First-principles data

## thallium gallium aluminum antimonide (Tl3GaAlSb5) (No. 44), in the In3GaAlSb5 lattice
r2SCAN results
density of electronic states g(E) within roughly 0.2 eV on either side of the Fermi level: 0.030 states/eV per atom

## palladium platinum germanide (PdPtGe) (No. 186)
AM05 results
density of electronic states g(E) within roughly 0.2 eV on either side of the Fermi level: 0.348 states/eV per atom

## Ru-Rh-Ni compound RuRh4Ni5 (No. 156), (0001) plane strained biaxially by +2.25%
r2SCAN results
remark: doubtful
density of electronic states g(E) within roughly 0.2 eV on either side of the Fermi level: 1.360 states/eV per atom

## Mg-Ni-Ga compound MgNi2Ga (No. 225)
HSE06 results
density of electronic states g(E) within roughly 0.2 eV on either side of the Fermi level: 0.428 states/eV per atom
⟨vF⟩: 7.645 10⁵ m/s
C11: 131.3 GPa
C12: 131.6 GPa
C44: 86.47 GPa

## Ti-Cu-W-Ru compound Ti2Cu2WRu3 (No. 99)
r2SCAN+SOC results
density of electronic states g(E) within roughly 0.2 eV on either side of the Fermi level: 0.627 states/eV per atom

## W-Rh-Al compound WRh2Al (No. 123), (100) plane strained biaxially by -2%
r2SCAN results
density of electronic states g(E) within roughly 0.2 eV on either side of the Fermi level: 0.265 states/eV per atom
⟨vF⟩: 6.862 10⁵ m/s
strain energy: 19.32 meV atom⁻¹
direction-averaged in-plane stress σip (positive for tension): -11.65 GPa

## Zr-V compound ZrV3 (No. 129)
PBEsol results
density of electronic states g(E) within roughly 0.2 eV on either side of the Fermi level: 1.455 states/eV per atom
GH: 31.31 GPa
aggregate Young's modulus Y (VRH): 87.13 GPa
C11: 243.1 GPa
C12: 90.87 GPa
C13: 99.69 GPa

## cesium gold rhodium chloride (Cs2AuRhCl6) (No. 225)
PBEsol results
density of electronic states g(E) within roughly 0.2 eV on either side of the Fermi level: 0.817 states/eV per atom

## FeCo2PtN (P4/mmm), +2% biaxial strain in the (001) plane, other dimensions held
r2SCAN-L results
density of electronic states g(E) within roughly 0.2 eV on either side of the Fermi level: 0.654 states/eV per atom
spin polarization around the Fermi energy: -65.67 %
maximum site-projected spin moment: 2.759 μ_B

## Mo-Mn-Al compound MoMn2Al5 (No. 139), under uniaxial strain of -3% in the [100] direction
HSE06 results
density of electronic states g(E) within roughly 0.2 eV on either side of the Fermi level: 0.293 states/eV per atom
spin polarization around the Fermi energy: -23.04 %
maximum site-projected spin moment: 3.647 μ_B

## Mg-Sc-Ni compound Mg4Sc5Ni (No. 123), [001] axis strained by +2%, remaining dimensions unchanged
HSE06 results
density of electronic states g(E) within roughly 0.2 eV on either side of the Fermi level: 0.587 states/eV per atom
strain energy: 1.968 meV atom⁻¹
uniaxial stress (tension positive): 1.376 GPa

## silver aluminum lead telluride (AgAlPbTe4) (No. 82)
PBEsol results
density of electronic states g(E) within roughly 0.2 eV on either side of the Fermi level: 0.174 states/eV per atom

## Ir-Sn compound Ir5Sn2 (No. 123)
r2SCAN results
density of electronic states g(E) within roughly 0.2 eV on either side of the Fermi level: 0.966 states/eV per atom
GH: 69.00 GPa
aggregate Young's modulus Y (VRH): 186.5 GPa
C11: 290.8 GPa
C12: 164.1 GPa
C13: 187.9 GPa

## Al3 Co1 Cu2 Li1 Sc1 Ta1 (No. 6), (001) plane strained biaxially by +1.6%
TASK results
density of electronic states g(E) within roughly 0.2 eV on either side of the Fermi level: 0.599 states/eV per atom

## hafnium vanadium antimonide (HfVSb) (No. 139), (110) plane strained biaxially by -0.5%
r2SCAN results
density of electronic states g(E) within roughly 0.2 eV on either side of the Fermi level: 0.506 states/eV per atom
strain energy: 1.025 meV atom⁻¹
direction-averaged in-plane stress σip (positive for tension): -1.759 GPa

## Yb-Pt compound YbPt (No. 221)
WC results
remark: doubtful: the average over energy may be far from the value at the Fermi level itself, and can even change the other way
density of electronic states g(E) within roughly 0.2 eV on either side of the Fermi level: 9.885 states/eV per atom